Task: estimate the rev-vdW-DF2 result for atomic H adsorbed on Ir(111) precovered with 7.8 Si per nm² (1.03 nm² cell).
Answer: net QTAIM charge on the adsorbate -0.61 e, work function shift upon adsorption -0.12 eV and wavenumber of the stiffest harmonic adsorbate mode 2086 cm-1

Q: What does r2SCAN-D4/SMD//B3LYP-D4 give for the aq. reaction producing Ge(OH)₃(OOH) + SiH₃(OH) from H₂O₂ + Ge(OH)₃(OSiH₃) (undissociated molecules at 1 mol/L in pure water, no explicit solvent) (remark: checked against only a few measurements)?
A: The ΔG_rxn at 25 °C is 17.8 kJ/mol.

Q: What does DFT-r2SCAN give for a vacancy of O next to interstitial H in monoclinic HfO2 (space group P21/c) (charge +1, at a 3-fold site of O, C1 symmetry, local vibrational mode: the highest of 2) (remark: the H fills the vacancy)?
A: The harm. freq. is 1348 cm-1 and the harmonic LVM frequency ω after D-for-H substitution at the defect is 967 cm-1.

Q: What does optB88-vdW//rev-vdW-DF2 give for SiHCl₃* dissociation to SiCl₃* + H* at the (0001) surface of ruthenium (remark: the same calculation in rev-vdW-DF2 missed its lab check; it probably has a faster way to split; the saddle is mainly another motion than the bond's breaking)?
A: The energy barrier for the surface reaction from the adsorbed initial state is 0.10 eV and the ETS relative to the gas-phase reactant is -0.50 eV.

Task: estimate the HSE06 (relaxed in HSE06) result for self-trapped holes (a peroxide at charge +2) in amorphous In-Ga-Zn oxide (In:Ga:Zn = 2:1:3) (on atoms within a few Å of an O site at the top of the valence band, originally bonded to Zn at 1.89 Å, Zn at 1.92 Å, Zn at 1.96 Å, In at 2.11 Å) (remark: a learned potential made the glass; not checked against measurements, and a related check on crystals missed; one site in one model).
Answer: transition level (0/2+) below Ec 1.26 eV, double donor level (1+/2+) below Ec 0.73 eV, donor level (0/1+) below Ec 1.78 eV, transition level (0/2+) above Ev 1.03 eV, double donor level (1+/2+) above Ev 1.56 eV and donor level (0/1+) above Ev 0.51 eV

Task: estimate the r2SCAN+rVV10 with HSE06 band edges result for a zinc atom occupying an indium lattice site in ordered In₀.₇₅Al₀.₂₅As (space group P4̄3m, No. 215) (an ordered alloy, with the pure elements as reservoirs) (remark: not checked against measurements).
Answer: formation energy for EF in the middle of the band gap 0.54 eV and favored charge state for the Fermi level at the gap center -1 e

Q: What does a collision-limit estimate on PBE0-D3(BJ) give for the gas-phase reaction YHCl2 → YCl2 + H (remark: not checked against measurements)?
A: The upper-limit estimate of log10(k∞ / s⁻¹) at T = 200 °C is -15.1, the upper-limit estimate of log10(k∞ / s⁻¹) at T = 300 °C is -9.6 and the upper-limit estimate of log10(k∞ / s⁻¹) at T = 400 °C is -5.8.

Task: estimate the HSE06 ΔSCF on r2SCAN+rVV10 geometries result for a Zr atom (in C8H25N4Zr; bonded to 4 N, and to 2 O of the surface) of reacted Zr(NMe2)4 (turned into C8H25N4Zr (with H from the slab, on Ga and O)) on amorphous InGaZnO₄ with 6.9 OH groups/nm² (coverage 0.86 per nm²) (remark: not checked against measurements; one small patch, and a learned potential made the glass; the surface is metastable, as it has a lower form; other products may be lower; less sure for a transition metal in a compound).
Answer: core-level Zr 3d5/2 binding-energy shift (relative to Zr bonded to 4 N in gaseous Zr(NMe2)4) 0.41 eV

Q: What does DFT-r2SCAN give for amorphous Ni₅₀Zr₅₀ with one added Ni atom (relaxed from the largest voids, mean over sites) (remark: not checked against measurements; a learned potential made the glass; some hops end in hardly any well)?
A: The E_sol at the saddle point of the easiest hop, referenced to bulk Ni is 0.33 eV.

Q: What does DFT-r2SCAN give for an O atom (bonded to 1 In and 2 Ga; 2.70 Å from the defect) at interstitial H (charge -1; as H on metal; nearest metals In at 1.8 Å, Ga at 2.7 Å, Ga at 2.7 Å, Zn at 2.8 Å and Zn at 2.9 Å) in amorphous mixed oxide of indium, gallium and zinc in the atomic proportions 1:3:2 (remark: not checked against measurements; a learned potential made the glass; usually not the lowest form at this charge; without the cell's charged background, about 0.2 eV higher per unit of positive charge; with the core hole its sign may differ)?
A: The initial-state O 1s core-level shift (CLS) from the mean O binding energy in the defect-free film is 0.15 eV and the initial-state O 1s core-level shift (CLS) from the same atom's binding energy in the pristine structure is -0.11 eV.

Task: estimate the DFT-r2SCAN result for one F atom replacing one O atom in amorphous Ga-Zn oxide (Ga:Zn atomic ratio 5:1) (charge +1, as a fluoride ion, with F bonded to Ga at 1.89 Å, Ga at 1.93 Å) (remark: a learned potential made the glass).
Answer: harmonic wavenumber of the highest localised defect vibration (host immobilised) 481 cm-1 and net Bader charge of that fluorine atom -0.79 e

Q: What does PBEsol ΔSCF on r2SCAN+rVV10 geometries give for a Zn atom (in C2H5Zn; bonded to C, and to 2 Ru of the surface) of reacted ZnEt2 (split into C2H5Zn (on Ru) and C2H5 (on Ru)) on clean RuAl(110) (coverage 1.00 per nm²) (remark: not checked against measurements; other products may be lower)?
A: The core-level Zn 2p3/2 binding-energy shift (relative to Zn bonded to 2 C in gaseous ZnEt2, after adding the adsorbate-free surface's work function) is -2.69 eV.